compound, symmetry, case, method, calculated electronic band gap [eV], observed
cubic V₃Mo, No. 225, -, MS-PBEl, 0.00, -
NiZrF6, Fm-3m, +0.75% biaxial strain in the (001) plane, PBE0-1/3, 8.98, -
rocksalt magnesium selenide, -, +3.6% shear strain between [110] and [001], DFT-r2SCAN, 2.25, "unstrained MgSe (zinc blende, F-43m): band gap = 4.05 eV (300 K)"
monoclinic Sc₂AlN₃, No. 12, +2.25% shear strain between [010] and [100], LMBJ, 1.35, -
rhombohedral InAl₂BP₄, No. 160, at 8 GPa, sX-LDA, 0.29, -
trigonal Pt₄S₂Se₅Te, No. 156, +1.5% biaxial strain in the (0001) plane, HSE06+D3(BJ), 0.00, -
tetragonal WPtNi₂, No. 119, -, HISS, 0.00, -
β-cristobalite AlPO4, F-43m, -, PBEsol+U, 5.46, AlPO4 (phase not stated): optical gap = 8.1 eV